FePtPd3Ni3 (P-4m2), neutral antisite Pt on the Pd sublattice (next to 2 Fe, 6 Ni, 2 Pd and 2 Pt), 32-atom cell, from the pure elements by MACE-MPA-0 (machine-learned potential) → formation enthalpy -0.27 eV
Ti2PdCu2Zn2 (R-3m) by PET-OMat-S (machine-learned potential) (remark: without LO-TO splitting) → ω_max(Γ) 256 1/cm
Al4P3As (Pmm2), neutral Al vacancy (next to 4 P), 32-atom cell, from the pure elements by r2SCAN+D4 (remark: doubtful: it includes the strain energy of another functional's geometry) → formation enthalpy 5.53 eV
Sc2ZnAl2 (P4/mbm), (100) surface, 13.1 Å film by HSE06 → calculated energy band gap 0.00 eV
Ni2AuSn4 (R-3m), vanadium-on-Sn substitution (10-fold site), 1 in 16 by r2SCAN → lattice parameter along the a axis 4.217 Å, length of lattice vector c 26.48 Å, average distance from the dopant site to its 10 nearest neighbors 2.827 Å, relative change in volume per atom -1.356 %
cobaltic chloride, neutral Co vacancy in a sheet, 32-atom cell by HSE06 → calculated largest E_g near the Fermi energy 1.767 eV, total spin magnetic moment of the cell 3 μB, highest spin moment of any atom 0.302 μB
Mg6Pt5Ag(001) slab (P2/m), 20.5 Å film by r2SCAN → vacuum work function 4.26 eV
KTlSe2 (I4/mcm) by PBEsol → average volume per atom 28.4 A^3/atom
Fe5Si(11-20) slab (P-3m1), 3.9 Å film by HSE06 → magnetic moment per atom 2.40 μ_B/atom
aluminium (P31m) by mBEEF (remark: doubtful) → average DOS within approximately ±0.4 eV of the Fermi level 0.445 states/eV per atom
Mg6CuGa2 (P-62m), neutral antisite Ga on the Mg sublattice (13-fold site), 27-atom cell, from the pure elements by optB86b-vdW (remark: doubtful: it includes the strain energy of another functional's geometry) → formation enthalpy 0.23 eV
Hf2Zr2VN5 (R-3m), S-on-N substitution (next to 3 Hf and 3 Zr), 1 in 20 by r2SCAN (remark: doubtful: two programs disagree under PBEsol) → total spin magnetic moment of the cell 8.984 μB, highest spin moment of any atom 1.982 μB
GeSb2Te4 (R3m), Fe substituting for Sb (site 2 of 2), 1 in 8 by LDA (remark: doubtful: the moment doesn't fit the electron count, so bands are partly filled on this k-mesh) → total spin magnetic moment of the cell 4.465 μB, highest spin moment of any atom 3.169 μB
ScPd7Ge2 (I4/mmm), (100) surface, 6.0 Å film by HSE06 → vacuum work function 4.51 eV
Mn2Co3Si (Cmmm) by HSE06 (remark: doubtful: it includes the strain energy of another functional's geometry) → formation energy -0.20 eV per atom
TiNb2TaCo4Si4 (Pmm2) by r2SCAN → average DOS within approximately ±0.4 eV of the Fermi level 0.837 states/eV per atom
Mg2GaGe(010) slab (P21/m), 6.0 Å film by SOGGA → average DOS within approximately ±0.2 eV of the Fermi level 0.322 states/eV per atom
Y3Ru2Au (P4/mmm) by optB86b-vdW → average DOS within approximately ±0.4 eV of the Fermi level 0.522 states/eV per atom
Y3Mn2Ni7 (C2/m), Re substituting for Mn, 1 in 6 by PBEsol → substitution energy E_sub 0.32 eV
TiW2 (Fd-3m), neutral Ti-on-W antisite, 24-atom cell by LAK → average DOS within approximately ±0.4 eV of the Fermi level 0.541 states/eV per atom
VPt7(100) slab (I4/mmm), 3.9 Å film by r2SCAN → E_surf 2.20 J/m^2
high-pressure orthorhombic iron tetraphosphide by HSE06 → calculated energy band gap 1.85 eV [experimental value: FeP4 (monoclinic, P21/c): band gap = 0.32 eV (300 K, thermal gap, twice the resistivity activation energy, resistivity vs temperature)]
La2YRhPd2Sn3(010) slab (Amm2), 13.1 Å film by r2SCAN+SOC → vacuum work function 2.64 eV
cesium strontium trifluoride (P4/mbm), neutral F vacancy (4-fold site), 40-atom cell, from the pure elements by HSE06 (remark: doubtful: it includes the strain energy of another functional's geometry) → formation enthalpy 6.45 eV